[N12] RuAl8, (100) film, about 13 Å thick ({110} on the underlying cubic axes), with Co for the outermost Al: total magnetic moment per atom = 0.09 μB/atom
[r²SCAN] NiAu5 (C2/m), (100) surface, 17.5 Å film: work function φ = 5.05 eV
[r²SCAN] W3Cr (Fm-3m), V substituting for Cr, 1 in 8: a-axis length = 6.208 Å, average distance from the dopant site to its 8 nearest neighbors = 2.700 Å, change in average atomic volume = 0.296 %
[r²SCAN] TiCoSi (P-62m), Hf_Ti, 1 out of 9: a-axis length = 5.993 Å, c lattice constant = 3.721 Å, average distance from the dopant site to its 15 nearest neighbors = 2.844 Å, change in average atomic volume = 1.333 %
[r²SCAN] NaCaVO4 (Cmcm), W_V, 1 out of 4 (remark: doubtful: two programs disagree under PBEsol): ΔE_sub = 2.96 eV
[GGA-PBEsol] AgBC4N4 (P-43m), Al_C, 1 out of 16: ΔE_sub = 3.18 eV
[HSE] AgCu5Zn4(101) surface (P4/mmm), slab thickness = 5.7 Å (remark: doubtful: the k-mesh, or the interpolation on it, may be too coarse): DOS near E_F (about ±0.2 eV) = 0.206 states/eV per atom
[r2SCAN+D3(BJ)] cinnabar-type HgSe (P3_221), Cl_Se, 1 out of 12: calculated widest DOS gap near the Fermi level E_F = 0.648 eV, calculated HOMO-LUMO gap = 0.000 eV; vs measured: undoped HgSe (F-43m): band gap 0.0 eV (zero-gap material)